CoFe (space group Cmmm), (100) surface, 5.6 Å film by DFT (PBE) → magnetic moment per atom 2.4 μ_B/atom
RuCo₃Ni₂ (space group Pmmm), (110) slab, 4.1 Å film by DFT (r2SCAN) → magnetic moment per atom 1.4 μ_B/atom
CsCl-type CoTi, (110) slab, 12.7 Å film by DFT (r2SCAN) (remark: doubtful) → magnetic moment per atom 0.3 μ_B/atom
CoCu₂ (space group P3̄m1), (0001) slab, 12.7 Å film by DFT (PBE) → magnetic moment per atom 0.5 μ_B/atom
NiCu₂, thin film exposing the (010) face, about 7 Å thick, with Ag for the outermost Cu by DFT (PBEsol) → magnetic moment per atom 0.0 μ_B/atom
hexagonal close-packed Ni, (101̄0) slab, 17.2 Å film by DFT (PBE) → magnetic moment per atom 0.7 μ_B/atom
EuSrO₂ (space group P4/mmm), (110) slab, 10.3 Å film by DFT (r2SCAN) → magnetic moment per atom 1.8 μ_B/atom
Pd₅Ni (space group P3̄m1) by DFT (r2SCAN) → magnetic moment per atom 0.5 μ_B/atom